DFT results

hexagonal CuIr (P-6m2, hexagonal), (11-20) slab, 6.6-Å-thick slab by PBEsol => work function 4.8 eV
bcc Fe (Im-3m), (111) surface, 4.9 Å film by PBEsol => work function 4.1 eV; vs expt.: work function 4.3 eV (single crystal, (111) face)
orthorhombic LaLuTe6 (Amm2, orthorhombic), two-dimensional crystal, number of layers: 1 by PBE+D3(BJ) (remark: doubtful) => work function 4.9 eV
CoNiSi4 (R-3m), (11-20) surface, 5.7 Å film by PBE => work function 5.0 eV
ZrTiSi2 (P21/m), (100) surface, 15.4 Å film by PBEsol => work function 3.6 eV
chalcopyrite ZnGeAs2 (I-42d), (110) surface, 5.9 Å film by PBE => work function 5.0 eV
CuCoSi2, (010) thin film, around 11 Å in thickness, indices relative to the ordered structure's axes by r2SCAN => work function 4.0 eV
InZr2C MAX phase, (11-20) slab, 8.3-Å-thick slab by PBEsol => work function 3.1 eV
hexagonal ordered Ta0.5Nb0.5C (P-6m2, hexagonal), (11-20) slab, 9.0-Å-thick slab by LDA => work function 4.2 eV
YLa3, (0001) thin film, approximately 9 Å thick, with Ca on the outermost La sites by PBE => work function 3.0 eV
monoclinic FePTe3 (C2/m, monoclinic), two-dimensional crystal, 2L by r2SCAN (remark: doubtful) => work function 4.8 eV
orthorhombic ordered Hf0.5Ti0.5S2 (Cmmm, orthorhombic), (0 1 0) slab, 4.2-Å-thick slab by rSCAN => work function 6.2 eV
cubic FeCo2Si (Fm-3m, cubic), (1 1 0) slab, 4.0-Å-thick slab by PBE => work function 4.7 eV
monoclinic Pt3TeSSe4 (Cm, monoclinic), (0 1 0) slab, 7.6-Å-thick slab by LDA => work function 5.2 eV
HfSTe (P3m1), sheet, 2 layers by r²SCAN+rVV10+SOC => work function 4.8 eV
orthorhombic Sn2Nb (Fddd, orthorhombic), (0 1 0) slab, 4.9-Å-thick slab by r2SCAN => work function 4.0 eV
alpha-titanium tribromide, two-dimensional crystal, number of layers: 1 by LDA => work function 5.2 eV
monoclinic ordered PdSi0.5Ge0.5 (P2_1, monoclinic), (0 0 1) slab, 5.4-Å-thick slab by PBE (remark: doubtful) => work function 4.4 eV
tetragonal ZrSiS (zirconium silicon sulfide) (P4/nmm, tetragonal), (1 0 0) slab, 16.0-Å-thick slab by PBE => work function 4.5 eV
B1 indium nitride, (0 0 1) slab, 11.8-Å-thick slab by PBE+D3 => work function 4.3 eV
Pt2Al3 (P-3m1), (10-10) surface, 3.6 Å film by PBEsol => work function 4.6 eV
W3Mo4 (C2/m), (001) surface, 10.5 Å film by PBE => work function 3.8 eV
ThN, (001) film, about 13 Å thick, with Hf for the outermost Th by r2SCAN (remark: doubtful) => work function 2.6 eV
tetragonal AlNiCo2 (I4/mmm, tetragonal), (1 0 0) slab, 3.6-Å-thick slab by PBE => work function 4.5 eV